{"compound": "AlN:Ca,Si (8.33 and 8.33 cat%, respectively), layered hexagonal structure with the layers fixed flat", "system": "wz (0001) in-plane lattice, ε∥ = -3%, 1 SQS, Al40Ca4Si4N48", "method": "HSE06 on r²SCAN+rVV10 geometries", "remark": "not checked against measurements", "valence band maximum relative to that of the wurtzite film, aligned at the anions [eV]": 0.14, "ΔEc (conduction-band edge minus that of the wurtzite film, anion-referenced) [eV]": -1.220}
{"compound": "Y-substituted GaN in the layered hexagonal phase, kept flat, with Y at 33.3% cation-site occupancy", "system": "wz (0001) in-plane lattice, ε∥ = -2%, 1 SQS, Ga32Y16N48", "method": "HSE06 on r²SCAN+rVV10 geometries", "remark": "not checked against measurements", "valence band maximum relative to that of the wurtzite film, aligned at the anions [eV]": 0.38, "ΔEc (conduction-band edge minus that of the wurtzite film, anion-referenced) [eV]": -0.24}
{"compound": "Lu-substituted GaN in the layered hexagonal phase, kept flat, with Lu at 16.7% cation-site occupancy", "system": "wz (0001) in-plane lattice, ε∥ = +2%, 1 SQS, Ga40Lu8N48", "method": "HSE06 on r²SCAN+rVV10 geometries", "remark": "not checked against measurements", "valence band maximum relative to that of the wurtzite film, aligned at the anions [eV]": 0.55, "ΔEc (conduction-band edge minus that of the wurtzite film, anion-referenced) [eV]": 0.24}
{"compound": "Gd-substituted AlN in the layered hexagonal phase, kept flat, with Gd at 8.33% cation-site occupancy", "system": "wz (0001) in-plane lattice, ε∥ = 0%, 1 SQS, Al44Gd4N48", "method": "HSE06 on r²SCAN+rVV10 geometries", "remark": "not checked against measurements; 4f levels left out", "valence band maximum relative to that of the wurtzite film, aligned at the anions [eV]": 1.16, "ΔEc (conduction-band edge minus that of the wurtzite film, anion-referenced) [eV]": -0.07}
{"compound": "B-substituted Al0.67Sc0.33N in the layered hexagonal phase, kept flat, with B at 16.7% cation-site occupancy", "system": "wz (0001) in-plane lattice, ε∥ = 0%, 1 SQS, Al24Sc16B8N48", "method": "HSE06 on r²SCAN+rVV10 geometries", "remark": "not checked against measurements", "valence band maximum relative to that of the wurtzite film, aligned at the anions [eV]": 0.65, "ΔEc (conduction-band edge minus that of the wurtzite film, anion-referenced) [eV]": -0.20}
{"compound": "In-substituted AlN in the layered hexagonal phase, kept flat, with In at 33.3% cation-site occupancy", "system": "wz (0001) in-plane lattice, ε∥ = -3%, 1 SQS, Al32In16N48", "method": "HSE06 on r²SCAN+rVV10 geometries", "remark": "not checked against measurements", "valence band maximum relative to that of the wurtzite film, aligned at the anions [eV]": 0.33, "ΔEc (conduction-band edge minus that of the wurtzite film, anion-referenced) [eV]": -0.70}
{"compound": "Sc-substituted GaN in the layered hexagonal phase, kept flat, with Sc at 16.7% cation-site occupancy", "system": "wz (0001) in-plane lattice, ε∥ = +1%, 1 SQS, Ga40Sc8N48", "method": "HSE06 on r²SCAN+rVV10 geometries", "remark": "not checked against measurements", "valence band maximum relative to that of the wurtzite film, aligned at the anions [eV]": 0.61, "ΔEc (conduction-band edge minus that of the wurtzite film, anion-referenced) [eV]": 0.30}